DFT results

Within HISS, the (001) face of monoclinic Bi4Ti (C2/c, no. 15) (d_slab = 6.8 Å) (remark: doubtful) is found to have a theoretical direct gap Eg,dir of 0.450 eV.
Within BLYP+D3, the (010) surface of InAl4As3Sb2 (Cm) (4.2 Å film) is found to have a theoretical direct gap Eg,dir of 1.872 eV.
A 2D sheet of monoclinic HBiSe2O6 (Cc, no. 9) (number of layers: 1) was studied in HSEsol+SOC, where its theoretical direct gap Eg,dir equals 4.397 eV and its hole effective mass (harmonic mean over directions) equals 2.014 m0.
A (110) slab of BiTl5Te4 (≈9-Å-thick layer with the outermost Tl substituted by Rb, indices in the ordered crystal's lattice basis) was studied in HSE12s, where its theoretical direct gap Eg,dir equals 1.388 eV.
A sheet of Mo2S2SeTe (Cm) (2 layers) was studied in HSE06+D3, where its theoretical direct gap Eg,dir equals 1.356 eV.
A sheet of Sr2TeBr2 (R-3m) (1 layer) was studied in r2SCAN+D3(BJ), where its theoretical direct gap Eg,dir equals 3.833 eV.
Within HISS, the (11-20) face of rhombohedral CuLi3Cl4 (R3m, no. 160) (d_slab = 9.5 Å) is found to have a theoretical direct gap Eg,dir of 4.827 eV.
monoclinic CdCu2SiSSe3 (Cm, no. 8) was studied in HSE06, where its theoretical direct gap Eg,dir equals 1.752 eV.
tetragonal CaSrSb (I4/mmm, no. 139) was studied in HSE06, where its theoretical direct gap Eg,dir equals 0.772 eV.
trigonal AlSiCN (P3m1, no. 156) was studied in WC, where its theoretical direct gap Eg,dir equals 4.164 eV.
The (11-20) surface of MgCd2S2Te (P3m1) (8.5 Å film) was studied in HISS+SOC, where its theoretical direct gap Eg,dir equals 2.582 eV.
tetragonal AlIn4P3Sb2 (I-4m2, no. 119) was studied in HSE06, where its theoretical direct gap Eg,dir equals 0.906 eV.